Task: estimate the PBEsol result for GdTlS$_{2}$ in R$\bar{3}$m, No. 166.
Answer: largest atomic spin magnetic moment 6.922 μ_B

Q: What does PBEsol give for Li$_{2}$BaSnO$_{4}$ in I$\bar{4}$2m, No. 121?
A: The calculated band-gap energy is 2.7 eV.